Crystal & Space group & Case & Functional & Remark & Defect formation energy with E_F halfway between the VBM and CBM [eV] \\
\hline
Ca6O8Sn & Fm-3m, No. 225 & Li on the Ca site (Li_Ca), in the growth environment that most promotes this defect & r2SCAN with HSE06 band edges & - & 0.50 \\
α-GeSe & Pnma & interstitial H, in the growth that favours it most & r2SCAN+rVV10 with HSE06 band edges & - & 1.38 \\
ordered CuAlTe1.5Se0.5 & C2, No. 5 & H interstitial (H_i), in the growth environment that most promotes this defect & r2SCAN+rVV10 with HSE06 band edges & - & 1.45 \\
AsMgPSi & Cc, No. 9 & C on the P site (C_P), in the growth environment that most promotes this defect & r2SCAN with HSE06 band edges & - & 2.10 \\
tetragonal CuBS$_{2}$ & I$\bar{4}$2d & Ho on the Cu site, at the allowed chemical potentials that minimize its formation energy & r2SCAN with HSE06 band edges & further charges may be stable & 4.96 \\
HoAsO4 & I41/amd & Si on As's site, in the growth that favours it most & r2SCAN with HSE06 band edges & further charges may be stable & 0.07 \\
O9Te4 & R-3, No. 148 & Te vacancy (V_Te), Wyckoff position 18f (0.02, 0.28, 0.58), chemical potentials set by the host's decomposition products & r2SCAN+rVV10 with HSE06 band edges & further charges may be stable & 5.19 \\
C-type dysprosium sesquioxide & - & Sn replacing Dy, Wyck. 8a, frac. coords. 0 0 0, most defect-favoring growth limit & r2SCAN with HSE06 band edges & - & 0.15 \\
ordered TiRhSb0.5As0.5 & Pm, No. 6 & Ti vacancy (V_Ti), 1b position, fractional coordinates 0.63, 0.5, 0.88, optimal growth conditions for forming the defect & r2SCAN with HSE06 band edges & further charges may be stable & 1.25 \\
CaMg2Bi2 & P-3m1 & interstitial H, in the growth that favours it most & r2SCAN+rVV10 with HSE06 band edges & further charges may be stable & 1.39 \\
half-Heusler NiSbY & - & Ge on the Sb site (Ge_Sb), in the growth environment that most promotes this defect & r2SCAN with HSE06 band edges & - & 0.33 \\
rutile GeO2 & P42/mnm, No. 136 & O vacancy (V_O), in the growth environment that most promotes this defect & r2SCAN with HSE06 band edges & further charges may be stable & 1.09 \\
ordered MgSiAs1.5P0.5 & C2, No. 5 & As vacancy (V_As), at (0, 0.7, 0) on Wyckoff site 2a, growth optimized to form this defect & r2SCAN with HSE06 band edges & - & 2.85 \\
ordered Mg0.2Cd0.8Te & R3m, No. 160 & Li on the Mg site (Li_Mg), in the growth environment that most promotes this defect & r2SCAN+rVV10 with HSE06 band edges & - & 0.20 \\
β-O3W & Pbcn, No. 60 & interstitial O (O_i), in the growth environment that most promotes this defect & r2SCAN with HSE06 band edges & further charges may be stable & 2.34 \\
AlBBaF2O3 & P-62c, No. 190 & antisite O on the F sublattice (O_F), in the growth environment that most promotes this defect & r2SCAN with HSE06 band edges & - & 0.48 \\